S at the Rh(111)/TiN(001) coincidence interface, one solute atom per 1.00 nm², matched at 16:11 surface cells, rotated by 4.3°, TiN strained by 2.4% and -0.8% by DFT-PBEsol (remark: not checked against measurements; an idealized interface, with no sites tried inside the TiN) → E_seg,min (from a bulk Rh substitutional site, negative if bound) -1.37 eV
interfacial Ti in the Rh(111)/Si3N4(0001) coincidence interface (beta polymorph of Si3N4), substituting on the most compressed Rh site, one solute atom per 1.56 nm², matched at 25:3 surface cells, rotated by 30°, Si3N4 strained by 2% and 2% by DFT-r2SCAN (remark: not checked against measurements; an idealized interface, with no sites tried inside the Si3N4) → segregation energy relative to a substitutional site in bulk Rh (negative = favorable segregation) -0.21 eV
F-doped Rh Σ5 (210)[001] symmetric tilt grain boundary (fcc), most stable interstitial site, one solute atom per 0.81 nm² by DFT-r2SCAN (remark: this method missed its lab check) → segregation energy relative to a substitutional site in bulk Rh (negative = favorable segregation) -1.38 eV
Ni at the Rh(111)/α-quartz SiO2(0001) coincidence interface with O-terminated SiO2, one solute atom per 0.81 nm², matched at 13:4 surface cells, rotated by 13.9°, SiO2 strained by -1.5% and -1.5% by RPBE (remark: not checked against measurements; an idealized interface, with no sites tried inside the SiO2) → E_seg,min (from a bulk Rh substitutional site, negative if bound) -0.25 eV
Cu at the coincidence interface of Rh(111) with Ta-terminated WC-type TaN(0001), one solute atom per 1.00 nm², matched at 16:13 surface cells, rotated by 13.9°, TaN strained by 1.5% and 1.5% by DFT-r2SCAN (remark: not checked against measurements; an idealized interface, with no sites tried inside the TaN) → E_seg,min (from a bulk Rh substitutional site, negative if bound) -0.20 eV
P at the coincidence interface of Rh(111) with N-terminated wurtzite AlN(000-1), most stable interstitial site, one solute atom per 0.75 nm², matched at 4:3 surface cells, rotated by 30°, AlN strained by -0.1% and -0.1% by DFT-r2SCAN (remark: not checked against measurements; an idealized interface, with no sites tried inside the AlN) → segregation energy relative to a substitutional site in bulk Rh (negative = favorable segregation) 0.21 eV
S at the coincidence boundary between Rh (111) and Ti (0001), substituting on the most compressed Rh site, one solute atom per 1.00 nm², matched at 16:13 surface cells, rotated by 13.9°, Ti strained by 1.6% and 1.6% by DFT-r2SCAN (remark: not checked against measurements; an idealized interface, with no sites tried inside the Ti; a lower, rearranged form isn't counted) → segregation energy relative to a substitutional site in bulk Rh (negative = favorable segregation) -0.35 eV